Calculated properties

Q: What does PBEsol (partly with r2SCAN force constants) + T-matrix and Boltzmann transport give for molybdenum substituting for carbon in 4H-SiC (4H polytype, hexagonal (h) C site, charge +2, Mo relaxed off the site, like an interstitial beside a vacancy, no free-carrier scattering, 1e20 defects/cm³, averaged over directions) (remark: the same calculation in r2SCAN missed its lab check on dopants that give free carriers; the defect's scattering is probably a little low; from a small supercell, whose images affect the defect strongly)?
A: The reduction of the lattice thermal conductivity at 300 K is 74 % and the added thermal resistivity at 300 K is 6.6 m K/kW.